Simulation summary

r2SCAN meta-GGA predicts that Hg2RhF8 in P-1 has an opposite-spin valence band edge below the VBM of 0.28 eV and a CBM offset between the two spin channels of 1.35 eV.
r2SCAN meta-GGA predicts that RbH3P2O6 in P-1 has a rigidity modulus of 9.6 GPa, an elastic modulus of 24.9 GPa, a Poisson's coefficient ν of 0.30, a ρ of 2.57 g/cm³, a bulk modulus of elasticity of 20.7 GPa and a universal anisotropic index of 1.5.
r2SCAN meta-GGA predicts that Cr3Ti2Si4 in P21/c has a density of states at the Fermi level of 0.38 per eV per atom.
r2SCAN meta-GGA predicts that ZrGaF5 in P21/c has a number of 4s electrons per gallium atom in filled states of 1.8, a mean energy of the filled gallium 4s states measured from the valence band edge of -1.80 eV, a number of 4p electrons per gallium atom in filled states of 0.5, a mean energy of the filled gallium 4p states measured from the valence band edge of -3.78 eV, a number of 4d electrons per zirconium atom in filled states of 1.4 and a mean energy of the filled zirconium 4d states measured from the valence band edge of -5.89 eV.